Simulation summary

Formula & Case & Functional & Remark & Result \\
\hline
reaction Rh(PF3)* → Rh* + PF3* on Si-terminated MnP-type RhSi(011) (axes b < a < c) precovered with 15.2 Si per nm² & 1.58 nm² cell & harmonic transition-state theory on RPBE//rev-vdW-DF2 & the surface itself rearranges; only an estimate, as no saddle converged & log10(k$_{f}$/s⁻¹) at 200 °C -3.9; log10(k$_{f}$/s⁻¹) at 300 °C -0.9; log10(k$_{f}$/s⁻¹) at 400 °C 1.2; base-10 logarithm of the per-site reverse rate constant in s⁻¹ at 300 °C and unit coverages 9.1 \\
the reaction Rh(acac)(cod)* + O* → Rh(cod)* + CH3C(O)2CHC(CH3)O* on Rh(211) & acac: acetylacetonate, cod: 1,5-cyclooctadiene & harmonic transition-state theory on optB88-vdW//rev-vdW-DF2 & the same calculation in rev-vdW-DF2 missed its lab check on barriers; the path may rise further; a lower path, on which other bonds change too, may exist; the barrier may be far too high, as the path may not begin at the reactant's lowest pose; only an estimate, as no saddle converged & lg(k$_{f}$/s⁻¹) at 400 °C, site-normalised, unit coverages -1.1; base-10 logarithm of the per-site reverse rate constant in s⁻¹ at 300 °C and unit coverages -1.4 \\